{"formula": "AgCuMgSnTe₄", "sg": "P222, no. 16", "case": "1 + 1 superlattice", "xc": "r2SCAN", "avg. distance from Ag to its 4 NNs [Å]": 2.766}